Computed values

compound & case & method & remark & result \\
\hline
O loss from AsOBr₃⁺ to give AsBr₃⁺ in the gas phase & - & ωB97M-V//ωB97X-D3(BJ) & not checked against measurements & reaction energy for dissociation at 0 K 2.56 eV \\
low-density amorphous structure of InGaZnO$_{4}$ at 5.53 grams per cubic centimetre & O atom (bonded to 1 In, 1 Ga and 1 Zn; 3.68 Å from the defect) at interstitial H (charge -1; as a hydroxyl; nearest metals Zn at 2.4 Å, Zn at 2.6 Å, In at 2.8 Å, Zn at 3.2 Å and In at 3.3 Å) & HSE06 on r²SCAN geometries & such values missed their lab check; a learned potential made the glass; metals trap two of the electrons, and in HSE06 such forms are almost never as stable as charge +1; the sign means little, as η is near 1 & ¹⁷O quadrupole coupling C_Q (eQV_zz/h) -5.08 MHz \\